Simulation summary

one CH4 molecule on free-standing graphene with a six-atom hole (one ring) whose 6 rim atoms are replaced by O | transition-state theory on r2SCAN+rVV10 (remark: not checked against measurements; rough, by a factor of ten or more; no tunnelling) | log10 of the rate of crossing the barrier through the sheet in s⁻¹ (per opening, from the gas at 1 bar, 25 °C) -8.1 | log10 of the prefactor for crossing the barrier through the sheet in s⁻¹ (per opening, from the gas at 1 bar, 25 °C) 4.4 | log10 of the rate of crossing the barrier through the sheet in s⁻¹ (per opening, from the gas at 1 bar, 400 °C) 0.0 | log10 of the prefactor for crossing the barrier through the sheet in s⁻¹ (per opening, from the gas at 1 bar, 400 °C) 5.5
one Ne atom on free-standing graphene with a divacancy | transition-state theory on r2SCAN+rVV10 (remark: not checked against measurements; rough, by a factor of ten or more; no tunnelling) | log10 of the rate of crossing the barrier through the sheet in s⁻¹ (per opening, from the gas at 1 bar, 25 °C) -92.0 | log10 of the prefactor for crossing the barrier through the sheet in s⁻¹ (per opening, from the gas at 1 bar, 25 °C) 5.2 | log10 of the rate of crossing the barrier through the sheet in s⁻¹ (per opening, from the gas at 1 bar, 400 °C) -37.5 | log10 of the prefactor for crossing the barrier through the sheet in s⁻¹ (per opening, from the gas at 1 bar, 400 °C) 5.6
single CO molecule on a free-standing nanoporous h-BN monolayer (one N and its three nearest neighbours removed, 6 pore-edge atoms substituted by O) | transition-state theory on r2SCAN+rVV10 (remark: not checked against measurements; rough, by a factor of ten or more; no tunnelling) | log10 of the rate of crossing the barrier through the sheet in s⁻¹ (per opening, from the gas at 1 bar, 25 °C) -6.0 | log10 of the prefactor for crossing the barrier through the sheet in s⁻¹ (per opening, from the gas at 1 bar, 25 °C) 3.7 | log10 of the rate of crossing the barrier through the sheet in s⁻¹ (per opening, from the gas at 1 bar, 400 °C) 0.0 | log10 of the prefactor for crossing the barrier through the sheet in s⁻¹ (per opening, from the gas at 1 bar, 400 °C) 4.3
one Cl atom on free-standing monolayer h-BN with a single B vacancy | transition-state theory on rev-vdW-DF2 on r2SCAN+rVV10 geometries (remark: not checked against measurements; rough, by a factor of ten or more; no tunnelling) | log10 of the rate of crossing the barrier through the sheet in s⁻¹ (from where it lands, 25 °C) -18.8 | log10 of the rate of crossing the barrier through the sheet in s⁻¹ (from where it lands, 400 °C) -1.5